Task: estimate the r2SCAN result for Si_Al-Cl_O in corundum (aluminum oxide) (C1-symmetric defect with net charge 0).
Answer: mean separation of the defect's silicon atom from 3 neighbouring oxygen atoms 1.727 Å and net μ_spin 0 μ_B